Simulation summary

[ωB97M-V//ωB97X-D3(BJ)] gaseous MoCp2, name: bis(cyclopentadienyl)molybdenum: Mo 4d contribution to the hole orbital after ionisation without geometry relaxation = 81 %, C 2p contribution to the hole orbital after ionisation without geometry relaxation = 18 %, RMS radius of the vertically ionized orbital = 1.6 Å
[ωB97M-V//ωB97X-D3(BJ)] gaseous MoOCl(OiPr), name: chloro(isopropoxo)oxomolybdenum: Mo 4d contribution to the hole orbital after ionisation without geometry relaxation = 65 %, Cl 3p contribution to the hole orbital after ionisation without geometry relaxation = 16 %, O 2p contribution to the hole orbital after ionisation without geometry relaxation = 15 %, RMS radius of the vertically ionized orbital = 1.6 Å
[ωB97M-V//ωB97X-D3(BJ)] gaseous Mo(allyl)(CO)2, name: (allyl)dicarbonylmolybdenum (remark: a ground state's spin is unsure): Mo 4d contribution to the hole orbital after ionisation without geometry relaxation = 72 %, O 2p contribution to the hole orbital after ionisation without geometry relaxation = 12 %, C 2p contribution to the hole orbital after ionisation without geometry relaxation = 12 %, RMS radius of the vertically ionized orbital = 1.6 Å
[ωB97M-V//ωB97X-D3(BJ)] gaseous MoCp2(NH2), name: amidobis(cyclopentadienyl)molybdenum: Mo 4d contribution to the hole orbital after ionisation without geometry relaxation = 60 %, N 2p contribution to the hole orbital after ionisation without geometry relaxation = 21 %, C 2p contribution to the hole orbital after ionisation without geometry relaxation = 17 %, RMS radius of the vertically ionized orbital = 1.7 Å
[ωB97M-V//ωB97X-D3(BJ)] gaseous Mo(PF3)2, name: bis(trifluorophosphine)molybdenum (remark: a ground state's spin is unsure): Mo 4d contribution to the hole orbital after ionisation without geometry relaxation = 78 %, P 3p contribution to the hole orbital after ionisation without geometry relaxation = 11 %, F 2p contribution to the hole orbital after ionisation without geometry relaxation = 6 %, RMS radius of the vertically ionized orbital = 1.5 Å
[ωB97M-V//ωB97X-D3(BJ)] gaseous MoO(NH2)2, name: diamidooxomolybdenum (remark: a ground state's spin is unsure): Mo 4d contribution to the hole orbital after ionisation without geometry relaxation = 70 %, Mo 5s contribution to the hole orbital after ionisation without geometry relaxation = 20 %, N 2p contribution to the hole orbital after ionisation without geometry relaxation = 4 %, RMS radius of the vertically ionized orbital = 1.4 Å
[ωB97M-V//ωB97X-D3(BJ)] gaseous MoH(CO)5, name: pentacarbonylhydridomolybdenum (remark: spin-contaminated): Mo 4d contribution to the hole orbital after ionisation without geometry relaxation = 57 %, C 2p contribution to the hole orbital after ionisation without geometry relaxation = 17 %, O 2p contribution to the hole orbital after ionisation without geometry relaxation = 14 %, H 1s contribution to the hole orbital after ionisation without geometry relaxation = 8 %, RMS radius of the vertically ionized orbital = 1.8 Å
[ωB97M-V//ωB97X-D3(BJ)] gaseous MoSF3, name: trifluorosulfidomolybdenum: Mo 4d contribution to the hole orbital after ionisation without geometry relaxation = 57 %, S 3p contribution to the hole orbital after ionisation without geometry relaxation = 22 %, F 2p contribution to the hole orbital after ionisation without geometry relaxation = 16 %, fraction of the orbital vacated by vertical ionization not spanned by the occupied free-atom shells = 4 %, RMS radius of the vertically ionized orbital = 1.5 Å
[ωB97M-V//ωB97X-D3(BJ)] gaseous MoCl2Br3, name: tribromodichloromolybdenum: Mo 4d contribution to the hole orbital after ionisation without geometry relaxation = 63 %, Br 4p contribution to the hole orbital after ionisation without geometry relaxation = 26 %, Cl 3p contribution to the hole orbital after ionisation without geometry relaxation = 10 %, RMS radius of the vertically ionized orbital = 1.7 Å
[ωB97M-V//ωB97X-D3(BJ)] gaseous MoCpH(CO), name: carbonyl(cyclopentadienyl)hydridomolybdenum: Mo 4d contribution to the hole orbital after ionisation without geometry relaxation = 75 %, C 2p contribution to the hole orbital after ionisation without geometry relaxation = 12 %, O 2p contribution to the hole orbital after ionisation without geometry relaxation = 10 %, RMS radius of the vertically ionized orbital = 1.6 Å
[ωB97M-V//ωB97X-D3(BJ)] gaseous Mo(MeCp)2, name: bis(methylcyclopentadienyl)molybdenum: Mo 4d contribution to the hole orbital after ionisation without geometry relaxation = 80 %, C 2p contribution to the hole orbital after ionisation without geometry relaxation = 19 %, RMS radius of the vertically ionized orbital = 1.6 Å
[ωB97M-V//ωB97X-D3(BJ)] gaseous MoSCl3, name: trichlorosulfidomolybdenum: Mo 4d contribution to the hole orbital after ionisation without geometry relaxation = 58 %, Cl 3p contribution to the hole orbital after ionisation without geometry relaxation = 29 %, S 3p contribution to the hole orbital after ionisation without geometry relaxation = 9 %, RMS radius of the vertically ionized orbital = 1.7 Å
[ωB97M-V//ωB97X-D3(BJ)] gaseous Mo(O)H, name: hydridooxomolybdenum: Mo 4d contribution to the hole orbital after ionisation without geometry relaxation = 36 %, Mo 5s contribution to the hole orbital after ionisation without geometry relaxation = 36 %, O 2p contribution to the hole orbital after ionisation without geometry relaxation = 18 %, fraction of the orbital vacated by vertical ionization not spanned by the occupied free-atom shells = 10 %, RMS radius of the vertically ionized orbital = 1.6 Å
[ωB97M-V//ωB97X-D3(BJ)] gaseous Mo(CNMe), name: (methyl isocyanide)molybdenum (remark: a ground state's spin is unsure): Mo 4d contribution to the hole orbital after ionisation without geometry relaxation = 42 %, C 2p contribution to the hole orbital after ionisation without geometry relaxation = 32 %, N 2p contribution to the hole orbital after ionisation without geometry relaxation = 18 %, RMS radius of the vertically ionized orbital = 1.8 Å
[ωB97M-V//ωB97X-D3(BJ)] gaseous Mo(CO)3, name: tricarbonylmolybdenum: Mo 4d contribution to the hole orbital after ionisation without geometry relaxation = 70 %, O 2p contribution to the hole orbital after ionisation without geometry relaxation = 18 %, C 2p contribution to the hole orbital after ionisation without geometry relaxation = 9 %, RMS radius of the vertically ionized orbital = 1.7 Å
[ωB97M-V//ωB97X-D3(BJ)] gaseous MoCl5(SMe), name: pentachloro(methanethiolato)molybdenum (remark: spin-contaminated): Mo 4d contribution to the hole orbital after ionisation without geometry relaxation = 61 %, Cl 3p contribution to the hole orbital after ionisation without geometry relaxation = 36 %, RMS radius of the vertically ionized orbital = 1.7 Å
[ωB97M-V//ωB97X-D3(BJ)] gaseous MoCl4(NEtMe), name: tetrachloro(ethylmethylamido)molybdenum: Mo 4d contribution to the hole orbital after ionisation without geometry relaxation = 63 %, Cl 3p contribution to the hole orbital after ionisation without geometry relaxation = 34 %, RMS radius of the vertically ionized orbital = 1.7 Å
[ωB97M-V//ωB97X-D3(BJ)] gaseous MoMeCl4, name: tetrachloro(methyl)molybdenum: Mo 4d contribution to the hole orbital after ionisation without geometry relaxation = 64 %, Cl 3p contribution to the hole orbital after ionisation without geometry relaxation = 32 %, RMS radius of the vertically ionized orbital = 1.7 Å
[ωB97M-V//ωB97X-D3(BJ)] gaseous MoCpCl(CO)2, name: dicarbonylchloro(cyclopentadienyl)molybdenum (remark: a ground state's spin is unsure): Mo 4d contribution to the hole orbital after ionisation without geometry relaxation = 57 %, Cl 3p contribution to the hole orbital after ionisation without geometry relaxation = 14 %, C 2p contribution to the hole orbital after ionisation without geometry relaxation = 13 %, O 2p contribution to the hole orbital after ionisation without geometry relaxation = 12 %, RMS radius of the vertically ionized orbital = 1.9 Å
[ωB97M-V//ωB97X-D3(BJ)] gaseous MoHF2, name: difluorohydridomolybdenum: Mo 4d contribution to the hole orbital after ionisation without geometry relaxation = 78 %, F 2p contribution to the hole orbital after ionisation without geometry relaxation = 18 %, RMS radius of the vertically ionized orbital = 1.2 Å
[ωB97M-V//ωB97X-D3(BJ)] gaseous MoCl4(OH), name: tetrachloro(hydroxo)molybdenum: Mo 4d contribution to the hole orbital after ionisation without geometry relaxation = 58 %, Cl 3p contribution to the hole orbital after ionisation without geometry relaxation = 39 %, RMS radius of the vertically ionized orbital = 1.7 Å
[ωB97M-V//ωB97X-D3(BJ)] gaseous Mo(CO)5, name: pentacarbonylmolybdenum: Mo 4d contribution to the hole orbital after ionisation without geometry relaxation = 68 %, O 2p contribution to the hole orbital after ionisation without geometry relaxation = 19 %, C 2p contribution to the hole orbital after ionisation without geometry relaxation = 11 %, RMS radius of the vertically ionized orbital = 1.8 Å
[ωB97M-V//ωB97X-D3(BJ)] gaseous Mo(EtCp)(CO)(NO), name: carbonyl(ethylcyclopentadienyl)(nitrosyl)molybdenum: Mo 4d contribution to the hole orbital after ionisation without geometry relaxation = 70 %, C 2p contribution to the hole orbital after ionisation without geometry relaxation = 17 %, O 2p contribution to the hole orbital after ionisation without geometry relaxation = 9 %, RMS radius of the vertically ionized orbital = 1.7 Å
[ωB97M-V//ωB97X-D3(BJ)] gaseous Mo(OAc)2, name: bis(acetato)molybdenum: Mo 4d contribution to the hole orbital after ionisation without geometry relaxation = 73 %, Mo 5s contribution to the hole orbital after ionisation without geometry relaxation = 16 %, O 2p contribution to the hole orbital after ionisation without geometry relaxation = 6 %, RMS radius of the vertically ionized orbital = 1.4 Å